Simulation summary

| compound | symmetry | system | method | result |
|---|---|---|---|---|
| tetragonal HfGeSe | #129 | - | r²SCAN | relative increase in electrical resistivity with temperature at 300 K 0.37 % per K; electrical resistivity at 77 K 2.8 μΩ·cm; 8 nm wire resistivity at 300 K along the best of three axes 64 μΩ·cm; electronic mean free path λ at T = 300 K weighted by contribution to the current 24 nm; Drude scattering time τ at 300 K 34 fs; electronic heat conductivity λe at 300 K by the Wiedemann–Franz–Lorenz law 36 W m⁻¹ K⁻¹ |
| hexagonal MoI3 (molybdenum triiodide) | #193 | at 600 kelvin | r2SCAN+U+rVV10 | grain-interior phonon thermal conductivity parallel to a at 100 nm grain size 0.24 W m⁻¹ K⁻¹; lattice thermal conductivity along the b axis within a single 100 nm grain 0.24 W m⁻¹ K⁻¹; κL ∥ c (within one 100 nm grain) 2.4 W m⁻¹ K⁻¹ |
| LaCoN3 | P-1 | - | r2SCAN and HSE06 | max. polar LO freq. 1862 cm-1 |
| Ho2NiGe6 | Amm2 | - | r²SCAN | unscreened plasma frequency 4.1 eV; square root of the mean-square Fermi velocity 0.77 ×10⁶ m/s; D(EF) including both spins 0.21 per eV per atom; dimensionless electron–phonon coupling (EPC) strength λ 0.49; transport e-ph coupling strength (λtr) 0.61; λtr-weighted median phonon energy 11 meV |
| tetragonal AlAsO4 (aluminum arsenate) | #82 | - | r²SCAN | largest longitudinal component of the piezoelectric stress tensor in any direction 0.19 C/m2; maximum longitudinal piezoelectric strain constant 4.9 pC/N; largest shear piezoelectric modulus d 14.3 pC/N; unsigned hydrostatic piezo coefficient dh 0.0 pC/N; largest longitudinal piezoelectric voltage constant 130 mV m/N; highest thickness coupling coefficient k_t² 1.9 % |
| AgPSe2 | P212121 | - | r2SCAN and r2SCAN+rVV10 | static dielectric constant 9.7 |
| monoclinic CuInTiS3 | #11 | - | r²SCAN | nearest-neighbour Cu–S distance 2.26 Å; nearest-neighbour Ti–S distance 2.36 Å; nearest-neighbour In–S distance 2.99 Å |
| monoclinic W2SeS3 | #6 | at 600 kelvin | r2SCAN+rVV10 | cubic anharmonic force as a percentage of the harmonic force at classical thermal displacements 17; four-phonon share of heat-carrying phonon scattering in per cent 5; coherences' conductivity κC as a percentage of total lattice thermal conductivity 0.00 |